First-principles data

crystal & symmetry & method & result \\
\hline
ThGeTe & I4/mmm & AM05 & volume 26.2 Å³/atom \\
Zn$_3$Ca$_2$Se$_2$Te$_3$ & R3m & hybrid DFT (HSE06) & calculated smallest direct gap 1.369 eV \\